First-principles data

At the hybrid DFT (HSE06) level, CuGeAsS (#29) (carriers: electrons) shows a smallest HSE06 direct gap between the first and second conduction bands near the band edge (up to 5 eV) of 0.04 eV.
At the hybrid DFT (HSE06) level, K2Zn3Se4 (Ibam) shows a smallest HSE06 direct gap between the first and second conduction bands near the band edge (up to 5 eV) of 1.02 eV.
According to hybrid DFT (HSE06), BiAl(BO3)2 (#148) has a smallest HSE06 direct gap between the first and second conduction bands near the band edge (up to 5 eV) of 1.83 eV.
According to hybrid DFT (HSE06), lithium scandium double tungstate (LiScW2O8) (#15) (carriers: electrons) has a smallest HSE06 direct gap between the first and second conduction bands near the band edge (up to 5 eV) of 0.13 eV.
According to hybrid DFT (HSE06), Ga2GeTe (#122) has a smallest HSE06 direct gap between the first and second conduction bands near the band edge (up to 5 eV) of 0.01 eV.
According to hybrid DFT (HSE06), copper indium selenide (CuIn3Se5) (#1) has a smallest HSE06 direct gap between the first and second conduction bands near the band edge (up to 5 eV) of 2.51 eV.
According to hybrid DFT (HSE06), magnesium tin antimonide (MgSnSb2) (#122) has a smallest HSE06 direct gap between the first and second conduction bands near the band edge (up to 5 eV) of 0.11 eV.
According to hybrid DFT (HSE06), copper zinc gallium selenide (CuZnGaSe3) (#8) has a smallest HSE06 direct gap between the first and second conduction bands near the band edge (up to 5 eV) of 1.86 eV.